We ran hybrid DFT (HSE06) on a C dangling bond (backed by three Si) near the interface of SiO2 on the polar faces of 4H-SiC (model 2) (0.9 Å into the 4H-SiC from interface 2, the C face, (000-1), of 4H-SiC against SiO2) (remark: one site in one model; this method failed its lab check) and found that its thermodynamic charge-state transition energy (0/-1) measured from the valence band top of 4H-SiC is 1.78 eV, its 0/-1 ionization level below the CBM of 4H-SiC is 1.36 eV, its Fermi level above the amorphous SiO₂ VBM at which charge states 0 and -1 have equal formation energy is 4.50 eV and its trap depth below the conduction band of amorphous SiO₂, 0/-1 transition is 2.97 eV.